- HfN2Sc2 (Immm): DFT-PBEsol atomic volume 13.6 Å³ per atom
- Bi2O2S (P-3m1), +2% equibiaxial strain in (0001): hybrid DFT (HSE06) min. optical phonon freq. at Γ (imag. as negative) 58.44 cm⁻¹
- F2O6P2Te (P-3), -0.5% equibiaxial strain in (0001): mTASK computed lowest direct bandgap 5.259 eV
- Au2Hf5Nb (P-4m2): PET-OMAD-S (machine-learned potential) E_form -0.30 eV atom⁻¹
- ClSbSr4Te2 (I4/mmm): mBEEF E_form -1.87 eV atom⁻¹
- Y2PdTe (R3m): DFT (r2SCAN) resistivity ρ at 300 K 67.2 μΩ·cm
- Sr2Bi2O7 (Imma), +1% biaxial strain in the (010) plane, other dimensions held: MACE-MPA-0 (machine-learned potential) min. optical phonon freq. at Γ (imag. as negative) 36.58 cm⁻¹
- VZn2 (P6/mmm): DFT-PBEsol (remark: not the ground state; doubtful) bulk modulus B0 143 GPa